Calculated properties

With r2SCAN meta-GGA, we obtain for an O atom (neighbours Ga at 1.85 Å (which has 3 O), In at 2.04 Å (6 O), In at 2.28 Å (6 O); 3.04 Å from the defect) at an O vacancy holding one H (charge 0; as H on metal; the missing O was bonded to 2 In, 1 Ga and 1 Zn; nearest metals Zn at 1.9 Å, Ga at 2.0 Å, In at 2.5 Å, In at 3.0 Å and In at 3.6 Å) in amorphous phase of In-Ga-Zn-O with 3:2:1 cation stoichiometry (remark: a learned potential made the glass; it may ionize in a larger cell; this form is never the stable one in HSE06) a s-like net spin within the atom's PAW radius of 0.007 electrons and an on-site p spin magnetisation within the PAW radius of 0.034 electrons.
With PBEsol ΔSCF on r2SCAN+rVV10 geometries, we obtain for an F atom (in F3Si; bonded to Si; one of 3 alike) of reacted SiF4 (split into F3Si (on Ge) and F (on Si)) on bare Si0.5Ge0.5(100), with buckled dimers (p(2×2)) (coverage 0.82 per nm²) (remark: not checked against measurements; one random arrangement of the alloy; other products may be lower) a F 1s core-level shift (CLS) from the line of F bound to Si in gas-phase SiF4 of -2.97 eV.
Calculations on O on N's site with added H near the interface of Al2O3 on GaN(0001) (6.2 Å deep in GaN, interface 2, N-face (000-1) GaN/Al2O3) with HSE06 hybrid DFT (remark: one site in one model; the passivant doesn't stay bonded at the defect; not checked against measurements) yield a H binding energy (positive if bound) relative to interstitial H 5.1 Å into GaN, Fermi level at the GaN VBM of -0.33 eV, a dissociation energy to interstitial H 5.1 Å inside the GaN, Fermi level at the middle of the GaN band gap of -0.33 eV and a dissociation energy to interstitial H 5.1 Å inside the GaN, Fermi level at the bottom of the GaN conduction band of 0.89 eV.
Calculations on the etch step (*N)2SiF2 + HF(g) + HF(g) → (*N)SiF3 + *NH + HF(g) (HF breaking the Si-N back bond, with a second HF as the proton's relay; once the site has reacted with 1 HF; the site also has a dative bond to *NH) on a-Si3N4 with 4.3 NH2/nm² and 4.3 NH/nm² (at the Si that starts bonded to F at 1.64, F at 1.68, N at 1.86, N at 1.96 and N at 1.96 Å, whose 1.86 Å bond breaks, 1.16 nm² cell) with r2SCAN+rVV10 (remark: one patch of a glass that a learned potential made; one site of one small amorphous model; other bonds change too; the saddle covers only a later part of the step; the surface is metastable, as it has a lower form) yield an out-of-plane dipole change per cell at the transition state (relative to the surface before reaction, positive outwards) of -0.91 e Å, a q_Hirshfeld(reacting N, TS) of -0.20 e and a q_Hirshfeld(reacting Si, TS) of 0.57 e.
With r2SCAN meta-GGA, we obtain for an In atom (bonded to 5 O; to 6 O without the defect; 2.60 Å from the defect) at an O vacancy (charge +2; the missing O was bonded to 1 In, 1 Ga and 1 Zn; nearest metals Ga at 2.4 Å, Zn at 2.6 Å, In at 2.6 Å, Ga at 2.8 Å and Ga at 2.9 Å) in amorphous phase of In-Ga-Zn-O with 1:4:1 cation stoichiometry (remark: not checked against measurements; a learned potential made the glass; without the cell's charged background, about 0.2 eV higher per unit of positive charge; with the core hole its sign may differ) an In 1s binding energy shift without final-state effects, relative to the In average in the defect-free film of 0.06 eV and a defect-induced initial-state shift in the In 1s binding energy of the same atom of 0.60 eV.
With r2SCAN+rVV10//rev-vdW-DF2, we obtain for the elementary step MoO2I2* → MoO2I* + I* on C-covered Mo(110) with 8.9 preadsorbed C atoms per nm² (slab cell with a surface area of 1.12 nm²) (remark: the same calculation in rev-vdW-DF2 missed its lab check on clean surfaces' barriers; the surface itself rearranges; the layer rearranges into a higher form than its reference, and a lower one may exist; the layer has a lower arrangement that the search missed; may include a further rebuilding of the surface) a reverse barrier height, Eb,rev, from products at infinite separation on the surface of 0.40 eV.
Calculations on the gas-phase abstraction Ti(CH3CH(CH3)O)4 + OH → Ti(CH3CH(CH2)O)(CH3CH(CH3)O)3 + H2O with PBE0-D3(BJ)//ωB97X-D3(BJ) (remark: the same calculation in ωB97M-V missed its lab check on activation energies) yield an activation enthalpy at 298 K relative to the separated reactants on the doublet surface of -36.2 kJ/mol.
With r2SCAN+rVV10 with HSE06 band edges, we obtain for the cobalt interstitial in tetragonal Al2SbAs in P-4m2 (atomically ordered alloy) (remark: a lower state may be missing; a further charge may be stable) a maximum stable charge state, q_max of 1 e and a lowest stable charge state of 0.00 e.
Calculations on the band of the bend of CH bonded to three Si (mixed with the antisymmetric Si-C stretch of CH bonded to three Si; 4 modes per cell) at the reacting site before the step H* + H* → H2(g) (at two neighbouring atoms of a step's edge (C-H and C-H); with very narrow terraces) on hydrogen-covered (0001) face of 4H-SiC with bilayer-height steps (2.6 nm² per periodic cell) with rev-vdW-DF2 (remark: not checked against measurements) yield an IIR per cell (E ⊥ surface) of 22 km/mol.
Calculations on the splitting of Co(CO)3(NO)* into Co(CO)3* and NO* on the silicon-terminated (111) face of CoSi2 already carrying 5.4 adsorbed nitrogen atoms per square nanometer (slab cell with a surface area of 1.12 nm²) with r2SCAN+rVV10//rev-vdW-DF2 (remark: the same calculation in rev-vdW-DF2 missed its lab check on clean surfaces' barriers; the surface itself rearranges; the layer rearranges into a higher form than its reference, and a lower one may exist; the layer has a lower arrangement that the search missed; the barrier may be too high, as the path starts above the reactants' lowest state; the saddle has no imaginary mode on a rigid slab; may include a further rebuilding of the surface; the layer is metastable) yield an activation barrier relative to the adsorbed reactant of 0.61 eV.
With DFT-LDA, we obtain for AbbA–CaaC–AccA–CaaC-stacked 4L GaSe (stacking written from the bottom layer up, anion sites capitalized) (remark: not checked against measurements) a lattice constant (fixed at the monolayer value) of 3.706 angstrom, a dipole potential step (upper vacuum relative to lower vacuum) of 30.1 mV and an out-of-plane 2D polarisation (positive upwards) of 0.267 pC/m.
Calculations on the reaction P(SiH3)3(g) + Cl* → P(SiH3)2* + SiH3Cl(g) (exchange with a surface group; the two bonds swap partners) at a surface Sn atom next to Ge on Ge(001)-(2×1)-Cl surface (in-plane supercell area 2.56 nm²) with r2SCAN+rVV10 yield a d(P–Sn) at the TS (bond formed) of 2.55 angstrom, a d(Si–Cl) at the TS (bond formed) of 2.31 angstrom, a TS bond length of the P–Si bond that is cleaved of 2.48 angstrom, a TS bond length of the Sn–Cl bond that is cleaved of 3.60 angstrom and a lower bound on the imaginary frequency of the transition state of 168 cm^-1.
With r2SCAN meta-GGA, we obtain for a freestanding [10-10]-oriented nanowire, 0.48 nm in diameter, of trigonal Cu2Al3 in P-3m1 (9 atoms/cell, cell formula Al5Cu4) a N_broken/N_bulk for bonds no longer than 3 Å in the ideal cut of 47 % and a ratio of undercoordinated to total atoms Nuc/N_tot for the ideal bulk truncation of 100 %.
With DD-PBE0 on HSE06 geometries, we obtain for F on O's site next to Mg on Al's site in α-Al2O3 in R-3c (charge -1, spin 1/2, about C1 symmetry, nucleus: Mg with 1 F at 1.94 Å and 5 O at 1.95 to 2.16 Å, part of the defect, 3.49 Å from the atom with the most spin) (remark: this charge is never the stable one) an e²qQ/h for ²⁵Mg of 7.39 MHz and a site spin magnetisation (Voronoi-cell integration) of 0.052 electrons.
Calculations on an O atom (bonded to 1 In, 1 Ga and 1 Zn; 3.92 Å from the defect) at an O vacancy (charge 0; the missing O was bonded to 2 In and 1 Ga; nearest metals Ga at 1.5 Å, In at 2.4 Å, In at 2.5 Å, Zn at 2.9 Å and Ga at 2.9 Å) in amorphous phase of In-Ga-Zn-O with 2:3:1 cation stoichiometry with r2SCAN meta-GGA (remark: such values missed their lab check; a learned potential made the glass) yield a NQCC C_Q for ¹⁷O of 4.74 MHz and an electric field gradient asymmetry parameter of 0.15.
With DD-r2SCAN, we obtain for a nickel atom occupying an yttrium lattice site in cubic Y2O3 in Ia-3 (on Y bonded to 6 O at 2.28 Å on average, magnetization 1 μB per cell at charge -2 and 0 μB per cell at charge -3, not the lowest-energy form at charge -2) (remark: it has rearranged away from the named sites; a lower electronic state was found; such values missed their lab check) a reorganization energy in charge state -2, from the optimized geometry of charge state -3 of 1.19 eV, a SHR in charge state -2, from the geometry of charge state -3 of 48, an effective harmonic phonon energy of the q = -2 potential energy curve in the -2/-3 configuration coordinate diagram of 20 meV, a reorganization energy in charge state -3, from the optimized geometry of charge state -2 of 1.39 eV, a SHR in charge state -3, from the geometry of charge state -2 of 44 and an effective harmonic phonon energy of the q = -3 potential energy curve in the -2/-3 configuration coordinate diagram of 28 meV.
Calculations on a C atom (bonded to 2 F and C, and to Ta of the surface; C-F 1.38 to 1.42 Å, C-C 1.53 Å, C-surface Ta 2.27 Å) of intact adsorbed hexafluorobutadiene on structurally distorted (100)-oriented cubic TaN with a bare surface (surface coverage 0.65 nm⁻²) with RPBE ΔSCF on r2SCAN+rVV10 geometries (remark: its lab check passed, but had no case like this; the thin slab distorts; the surface is metastable, as it has a lower form; the slab is probably too thin, so it may be 0.4 eV off; at best metastable, as a reacted form is lower) yield a C 1s core-level binding energy (CLBE, Fermi-level reference, aligned to one measured peak) of 288.06 eV.
With r2SCAN+rVV10//rev-vdW-DF2, we obtain for the reaction Ti(N(CH3)2)4* + H* → Ti(N(CH3)2)3* + HN(CH3)2* on Si-terminated C54-TiSi2(111) precovered with 13.2 H per nm² (slab cell with a surface area of 1.82 nm²) (remark: the same calculation in rev-vdW-DF2 missed its lab check on clean surfaces' barriers; the surface itself rearranges; the layer rearranges into a lower form than its reference; the layer has a lower arrangement that the search missed; the search may have missed a lower arrangement of the layer; may include a further rebuilding of the surface) an energy barrier measured from the isolated adsorbed reactants of 1.92 eV.
Calculations on a single Mo adatom on Au(111) under 1.5% of biaxial tension with r2SCAN+rVV10 yield an energy change upon incorporation by exchange with a surface atom of -1.168 eV.
With RPBE on r2SCAN+rVV10 geometries, we obtain for a shorted capacitor of wurtzite Al0.67Sc0.33N (0001) on Al(111) and under Ru(0001) (8 cation planes thick, ordered alloy with zigzag chains of the rarer cation, fcc Al and hcp Ru strained to fit the film, abrupt single-domain model, polarized away from the top interface) (remark: the same calculation in HSE06 missed its lab check) an electron barrier Φe at the interface with negative bound polarization charge of 1.15 eV, a φBn at the interface where P points from the film into the electrode of 0.88 eV, a depth of the valence-band maximum below the electrode Fermi level (P away from the interface) of 1.71 eV and a Φp (P pointing toward the interface) of 1.98 eV.
Calculations on the band of the antisymmetric C-H stretch of CH3 bonded to N (the lower in wavenumber of 2 such; one mode per cell) at the reacting site after the step O-HfCl3* + MeNH2 → O-HfCl2(NHMe)* + HCl (earlier: HfCl4 binds at O-H and loses Cl as HCl) on alpha-cristobalite SiO2 (101) surface carrying 4.9 × 10¹⁴ single silanols/cm² (1.6 nm² per periodic cell) with rev-vdW-DF2 (remark: such values missed their lab check in r2SCAN+rVV10; the product may have lower forms) yield a harm. freq. of 2986 cm^-1.
Calculations on solid Sc(C5H4SiMe3)3 (C5H4SiMe3 has SMILES C[Si](C)(C)c1cc[cH-]c1) (molecular crystal, space group Pbca, 8 formula units per primitive cell, hypothetical packing copied from the Lu analogue) with rev-vdW-DF2 yield an average Sc–C bond length of 2.588 angstrom, an intermolecular d_min(C···H) of 2.70 angstrom, a minimum intermolecular H–H distance of 2.15 angstrom and a minimum intermolecular C–C distance of 3.49 angstrom.
Calculations on ZnTe (F-43m) with Sb on 3.12% of the Te sites (5.6×10²⁰ cm⁻³) (periodic array of neutral dopants, at the undoped r2SCAN+rVV10 lattice, no spin-orbit coupling) with LAK on r2SCAN geometries (remark: the same calculation in HSE06 missed its lab check) yield a theoretical Eg(doped) − Eg(undoped), taken between host-like band edges of -0.104 eV.
Calculations on a Cl atom (in Cl2MoO2; bonded to Mo; one of 2 alike) of reacted MoO2Cl2 (turned into Cl2FMoO2 (with F from the slab, on F and Ti)) on fluorinated anatase TiO2 (101) with 5.2 terminal F per nm² plus 5.2 bridging F per nm² (surface coverage 0.86 nm⁻²) with r2SCAN ΔSCF on r2SCAN+rVV10 geometries (remark: its lab check passed, but had no case like this; other products may be lower) yield a Cl 2p3/2 core-level binding energy (CLBE, from the surface's pre-adsorption vacuum level, aligned to one measured peak) of 205.46 eV.
With rev-vdW-DF2, we obtain for Mo((CH3)3CN)2(N(CH3)2)2 adsorbed on Si-terminated tetragonal MoSi2(112) precovered with 2.4 N(CH3)2 per nm² (slab cell with a surface area of 1.65 nm²) a Bader net charge Q_ads of -0.55 e, an adsorption-induced work function shift Δφ of -0.87 eV and a highest unscaled harmonic adsorbate frequency ω_max of 3069 cm^-1.
Calculations on the loss of one H atom from adsorbed CH3OH to the Rh(111) surface, leaving CH2OH* and H*, at a PF3 precoverage of 3.0 per nm² (slab cell with a surface area of 1.01 nm²) with rev-vdW-DF2 (remark: this method missed its lab check on clean surfaces' barriers) yield an activation barrier relative to the adsorbed reactant of 0.67 eV, a reverse barrier height, Eb,rev, from products at infinite separation on the surface of 0.78 eV and a change in transition-state energy from the clean surface, with both energies relative to the gas of -0.13 eV.
Calculations on an yttrium atom occupying a hafnium lattice site paired with the hydrogen interstitial in orthorhombic HfO2 in Pca2_1 (charge +1, spin 1/2, about C1 symmetry, nucleus: O with 3 Hf at 2.06 to 2.31 Å and 1 O at 2.36 Å, 2.36 Å from the atom with the most spin) with DD-PBE0 on HSE06 geometries (remark: the electron may be partly the host's own) yield an isotropic hyperfine interaction with the oxygen-17 nucleus of -38.2 MHz, a ¹⁷O anisotropic HFCC A_aniso (A∥ = A_iso + 2A_aniso) of -49.3 MHz, an e²qQ/h for ¹⁷O of -4.78 MHz and a site spin magnetisation (Voronoi-cell integration) of 0.302 electrons.
With ωB97M-V/SMD//B3LYP-D4, we obtain for the aqueous cleavage of the Si-N bond of Si(NH2)(OH)2-N(SiH3)2 (a cluster model of silicon nitride) by HO2⁻ (keeping its O-O bond) (3 further explicit waters, etchant at 1 mol/L, associative path) (remark: this method missed its lab check) a relative free energy ΔG of the adduct INT3 at 25 °C with the separated reactants as reference of -2.2 kJ/mol, a G(INT4, adduct) − G(separated reactants) at 25 °C of 38.4 kJ/mol, a free energy of TS5 (Si-N bond breaking) at 25 °C with respect to the separated reactants of 40.1 kJ/mol and a Gibbs free energy of the product complex relative to the separated reactants at 25 °C of -31.4 kJ/mol.
With r2SCAN meta-GGA, we obtain for Cu diffusion along the coherent interface of Al(111) with Ti-terminated TiN(111) (1:1 heterointerface supercell, azimuthal angle 0°, misfit strain of -5.6% and -5.6% accommodated in TiN) (remark: this method missed its lab check; an idealized interface) an E_seg relative to the most stable bulk Al site (negative = bound) of 0.04 eV.
Calculations on an O atom (bonded to 1 Ga and 3 Zn at 1.93 to 2.04 Å) in amorphous gallium-zinc oxide (1:2 Ga:Zn) (quenched, defect-free, sample ID 5) with LAK on r2SCAN geometries (remark: such values missed their lab check; a learned potential made the glass) yield a NQCC C_Q for ¹⁷O of -2.04 MHz.
With harmonic transition-state theory on rev-vdW-DF2, we obtain for the reaction IrO(MeCp)* → Ir(MeCp)* + O* on Ir(211) (remark: this method missed its lab check on barriers; an adsorbate's ring lies on the surface, and has nearly left its metal) a log10(k1/s⁻¹), forward step, T = 200 °C of 9.0, a log10(k1/s⁻¹), forward step, T = 300 °C of 9.7 and a log10(k1/s⁻¹), forward step, T = 400 °C of 10.1.
With PBE0-D3(BJ)/SMD//B3LYP-D4 with no outer waters, we obtain for the aqueous conversion of [Co(C2H6NO)(H2O)4]²⁺ (octahedral, singlet, ligand bound by 1 alcohol O and 1 amine N) to [Co(C2H6NO)(H2O)4]²⁺ (octahedral, quintet, ligand bound by 1 alcohol O and 1 amine N) (ligand, in any protonation state: ethanolamine) (remark: not checked against measurements) a standard-state Gibbs free energy change (25 °C) of -7.9 kJ/mol.